Simulation summary

Q: What does r²SCAN+rVV10 give for the lead telluride PbTe2 (I4/mcm)?
A: The volume per atom is 33.2 Å³ per atom.